Simulation summary

When ScPdCuGe₂ (I-4m2) is calculated with SevenNet-l3i5 (machine-learned potential), the incompressibility is 111 GPa.

When LiH (R3m) is calculated with rev-vdW-DF2, the theoretical minimum direct band gap is 3.415 eV.

We ran r2SCAN+D4 on B₇NSb₆ (R3) and found that its theoretical minimum direct band gap is 1.897 eV.

We ran DFT (PBEsol) on Ge₂AlTaO₆ (R-3m) and found that its mh* (harmonic average over directions) is 0.650 m₀, its isotropic shear modulus μ (Hill approximation) is 83.45 GPa, its VRH Young's modulus is 209.4 GPa, its Poisson's ratio (Voigt–Reuss–Hill average) is 0.255 and its longitudinal sound speed in the polycrystalline material is 6.337 km/s.